| formula | symmetry | system | method | remark | result |
|---|---|---|---|---|---|
| C5H13N3O3 | P-1 | +1% biaxial strain in the (001) plane | r2SCAN+rVV10 | - | energy difference ΔE with respect to the unstrained lattice 0.270 meV per atom; ⟨σ_∥⟩ (tension positive) 0.512 GPa |
| B-Ta2O5 | C2/c | +2.25% uniaxial strain along [100] | TM | - | energy difference ΔE with respect to the unstrained lattice 4.377 meV per atom; σ (uniaxial, tension positive) 5.394 GPa |
| delafossite AgInO2 | R-3m | -1% biaxial strain in the (11-20) plane | GGA-PBEsol | - | energy difference ΔE with respect to the unstrained lattice 2.533 meV per atom; ⟨σ_∥⟩ (tension positive) -2.619 GPa |
| Cu-Pt-Ni-Al compound CuPtNi2Al2 | Amm2 | +0.8% uniaxial strain along [001] | PET-OMat-S (machine-learned potential) | - | energy difference ΔE with respect to the unstrained lattice 0.265 meV per atom; σ (uniaxial, tension positive) 0.885 GPa |
| titanium silicide TiSi | Cmmm | +0.5% uniaxial strain along [001] | MACE-MPA-0 (machine-learned potential) | - | energy difference ΔE with respect to the unstrained lattice 0.132 meV per atom; σ (uniaxial, tension positive) 0.580 GPa |
| Ti-Co-Al compound TiCo2Al2 | R3m | -2% uniaxial strain along [0001] | EAM (force field) | doubtful: it relaxed to a cell whose proportions differ from the given one's by over 8% | energy difference ΔE with respect to the unstrained lattice 2.804 meV per atom; σ (uniaxial, tension positive) -3.073 GPa |
| thiospinel NiCo2S4 | - | -1% biaxial strain in the (001) plane | PET-MAD-S 1.6 (machine-learned potential) | - | energy difference ΔE with respect to the unstrained lattice 2.009 meV per atom; ⟨σ_∥⟩ (tension positive) -2.329 GPa |
| Ta-Pt-Pd compound Ta4Pt5Pd | P4/mmm | +1.5% uniaxial strain along [100] | r2SCAN+rVV10 | doubtful | energy difference ΔE with respect to the unstrained lattice 3.540 meV per atom |
| C16H10ZnN4O2 | P-1 | +2.4% uniaxial strain along [100] | r2SCAN+D3(BJ) | - | energy difference ΔE with respect to the unstrained lattice 0.175 meV per atom; σ (uniaxial, tension positive) 0.061 GPa |
| barium strontium zirconium oxide BaSrZr2O6 | Imm2 | +1% uniaxial strain along [100] | r²SCAN | - | energy difference ΔE with respect to the unstrained lattice 0.949 meV per atom; σ (uniaxial, tension positive) 2.313 GPa |
| Y-Pt-Pd-Al compound Y2Pt3PdAl2 | P3m1 | -1% uniaxial strain along [0001] | MACE-MPA-0 (machine-learned potential) | - | energy difference ΔE with respect to the unstrained lattice 0.835 meV per atom; σ (uniaxial, tension positive) -1.401 GPa |
| HfCrN | P4/nmm | +1% uniaxial strain along [001] | PET-OMAD-S (machine-learned potential) | - | energy difference ΔE with respect to the unstrained lattice 1.291 meV per atom; σ (uniaxial, tension positive) 3.511 GPa |